According to r2SCAN, ZnWSiN4 (space group Cmcm) has a formation enthalpy of -0.45 eV atom⁻¹.